Task: estimate the GW (G0W0@HSE06) result for Ca3Mg6SbP2As3 (P31m, no. 157).
Answer: computed band gap E_g 2.2 eV

Q: What does DSH give for Te(I) (next to 1 Li and 2 Sc) in LiScI4 (C2/m, no. 12) (1 in 24)?
A: The computed energy gap between occupied and unoccupied states is 2.132 eV, the net magnetic moment of the simulation cell (spin only) is 1 μ_B and the highest spin moment of any atom is 0.574 μ_B.